BaCd2As2S6 (Cmce) / r²SCAN+rVV10 / b-axis electron effective mass 0.30 m_e / electron effective mass along a 0.37 m_e / electron effective mass along the c axis 0.72 m_e
Sr2MnTiO6 (P4/mmm) / r²SCAN+U / in-plane (ab) electron effective mass 1.6 m_e / electron effective mass along the c axis 0.23 m_e
AgVP2Se6 (P1) / r²SCAN+rVV10 / effective electron mass at 35° to the a* axis 5.8 m_e / electron effective mass m_e* at 21° from the (001) normal 9.8 m_e / m_e* at 29° from b 13 m_e
Mn15O28 (P-1) / r²SCAN+U / m_e* at 2° from b 1.0 m_e / electron effective mass m_e* at 9° from the (001) normal 7.3 m_e / effective electron mass at 11° to the a* axis 10 m_e
K3YAs2O6 (P-3m1) / DFT-r2SCAN / in-plane (ab) electron effective mass 1.3 m_e / electron effective mass along the c axis 1.2 m_e
CaZr(AsO4)2 (C2/m) / DFT-r2SCAN / b-axis electron effective mass 0.56 m_e / electron effective mass along a direction 3° from [100] 1.0 m_e / electron effective mass m_e* at 3° from the (001) normal 3.5 m_e
Sr2BiGaS5 (Cmc2_1) / r²SCAN+rVV10 / electron effective mass along a 0.17 m_e / electron effective mass along the c axis 0.51 m_e / b-axis electron effective mass 0.98 m_e
SrMgSbI (R-3m) / r²SCAN+rVV10 / in-plane (ab) electron effective mass 0.27 m_e / electron effective mass along the c axis 2.2 m_e
MnVF5 (Immm) / r²SCAN+U / electron effective mass along the c axis 19 m_e
NaCuTiSe3 (P21/m) / DFT-r2SCAN / b-axis electron effective mass 0.44 m_e / electron effective mass along a 1.1 m_e / m_e* (⊥ ab) 7.1 m_e
calcium zirconate (Cmcm) / DFT-r2SCAN / electron effective mass along a 0.53 m_e / b-axis electron effective mass 1.0 m_e / electron effective mass along the c axis 1.4 m_e
C15H14Br2N2O3 (P-1) / r²SCAN+rVV10 / electron effective mass m_e* at 4° from c 1.8 m_e / conduction-band effective mass at 9° from [1−10] 24 m_e / conduction-band effective mass at 13° from [110] 40 m_e
Ba6RhAs2Cl3 (C2/m) / r²SCAN+rVV10 / conduction-band effective mass at 8° from [101] 2.2 m_e / conduction-band effective mass at 8° from [10−1] 3.3 m_e / b-axis electron effective mass 6.3 m_e
Na3ScCl6 (P21/c) / DFT-r2SCAN / electron effective mass along a direction 2° from [100] 14 m_e / electron effective mass m_e* at 2° from the (001) normal 20 m_e / b-axis electron effective mass 20 m_e
Na2YWO4(PO4) (Ibca) / DFT-r2SCAN / electron effective mass along a 1.9 m_e / b-axis electron effective mass 5.1 m_e / electron effective mass along the c axis 13 m_e
CsK2TlBr4 (P2/m) / r²SCAN+rVV10 / b-axis electron effective mass 0.48 m_e / electron effective mass m_e* at 4° from c 0.65 m_e / effective electron mass at 4° to the a* axis 1.2 m_e
Cs3Zr2P5S18 (Cc) / r²SCAN+rVV10 / b-axis electron effective mass 1.6 m_e / electron effective mass along a 1.8 m_e
La2(CN2)NBr (Cmmm) / DFT-r2SCAN / electron effective mass along the c axis 0.84 m_e / electron effective mass along a 0.97 m_e / b-axis electron effective mass 1.1 m_e
K2WBr6 (I4/m) / r²SCAN+U+rVV10 / in-plane (ab) electron effective mass 0.88 m_e
FrIO3 (R3m) / DFT-r2SCAN / in-plane (ab) electron effective mass 0.78 m_e / electron effective mass along the c axis 0.71 m_e
Na8Fe2O7 (P2_1/c) / r²SCAN+U / electron effective mass along a direction 2° from [100] 0.53 m_e / b-axis electron effective mass 0.56 m_e / electron effective mass m_e* at 2° from the (001) normal 0.59 m_e
LaAcPa2O8 (I-4m2) / DFT-r2SCAN / in-plane (ab) electron effective mass 2.5 m_e / electron effective mass along the c axis 3.9 m_e
C6H12F6O8S4Sr (C2/c) / r²SCAN+rVV10 / electron effective mass m_e* at 7° from c 14 m_e / effective electron mass at 7° to the a* axis 22 m_e
Ag3CoCl2F6 (P-1) / r²SCAN+U / conduction-band effective mass at 5° from [1−11] 1.4 m_e / conduction-band effective mass at 5° from [1−1−1] 8.6 m_e / conduction-band effective mass at 26° from [11−1] 14 m_e
C8H9NO6 (P-1) / r²SCAN+rVV10 / electron effective mass along a direction 7° from [100] 1.3 m_e / effective electron mass at 18° to the b* axis 8.0 m_e / electron effective mass m_e* at 5° from the (001) normal 37 m_e
GdReH9 (P6_3/mmc) / DFT-r2SCAN / in-plane (ab) electron effective mass 2.8 m_e / electron effective mass along the c axis 2.2 m_e
Li4PbMnO6 (C2) / r²SCAN+U / b-axis electron effective mass 2.7 m_e / electron effective mass m_e* at 17° from the (001) normal 3.1 m_e / electron effective mass along a direction 17° from [100] 13 m_e
Li4TlBr5 (P3m1) / r²SCAN+rVV10 / in-plane (ab) electron effective mass 0.74 m_e
Li2Pd(SO4)2 (P-1) / DFT-r2SCAN / electron effective mass along a direction 11° from [100] 9.0 m_e / effective electron mass at 16° to the b* axis 31 m_e
KYFeCl6 (C2) / r²SCAN+U+rVV10 / b-axis electron effective mass 6.4 m_e / electron effective mass along a direction 4° from [100] 7.3 m_e / electron effective mass m_e* at 4° from the (001) normal 25 m_e
Ca(OH)I (C2/m) / r²SCAN+rVV10 / electron effective mass m_e* at 7° from c 0.35 m_e / electron effective mass perpendicular to that direction 0.32 m_e
Rb2NaHgF6 (I4/m) / DFT-r2SCAN / in-plane (ab) electron effective mass 3.1 m_e / electron effective mass along the c axis 4.2 m_e